GGA-PBEsol gives WRuN [P4/nmm] a density of states within about 0.2 eV of the Fermi level of 0.690 states/eV per atom.

GGA-PBE gives ordered Sn0.2Si0.8C [R3m] a hole mass (harmonic mean over directions) of 0.608 m_e.

PET-OMat-S (machine-learned potential) gives β-Mn2O7V2 (+1% isotropic strain within the (100) plane) an energy relative to the unstrained cell of 0.841 meV/atom and a mean in-plane stress, positive in tension of 1.055 GPa.

MACE-MPA-0 (machine-learned potential) predicts that CoCu2Al2 [Imm2] has a formation energy of -0.14 eV/atom.

r²SCAN predicts that CdGe2Te3 [P-3m1] has a volume of 27.2 Å³/atom.

DFT-LDA gives SnTe2 [Fd-3m] a lattice constant a of 11.24 Å, a density of 6.999 g/cm³, a mean distance to the nearest neighbour of 2.959 Å, a shortest distance from Te to its first shell of neighbours of 2.959 Å and a longest distance from Te to its first shell of neighbours of 2.959 Å.

PW91 gives CoFeMnNi [Pmmm] (with the lattice vectors of FeCoPtNi) a density of states within about 0.2 eV of the Fermi level of 1.251 states/eV per atom, a mean Fermi velocity of 2.596 10⁵ m/s, a spin polarisation near the Fermi level of -43.22 % and a largest spin moment on one atom of 3.153 μB.

GGA-PBEsol gives Ga3Ni2 [P-3m1] a density of states within about 0.2 eV of the Fermi level of 0.288 states/eV per atom.